DFT results

monoclinic Ca₃Ga₄Ge₄ (space group C2/m) was studied in r²SCAN, where its average imaginary part of the interband relative permittivity (800–2500 nm) equals 19.